Simulation summary

DFT (PBEsol) predicts that a silver atom occupying a magnesium lattice site in ordered Mg$_{0.5}$Zn$_{0.5}$O (space group P-4m2, no. 115) (1 in 8) has a lattice parameter a of 3.290 Å, a unit-cell edge length c of 4.441 Å, a mean dopant–neighbour distance over the 4 closest atoms of 2.185 Å and a lattice volume change on a per-atom basis of 1.492 %.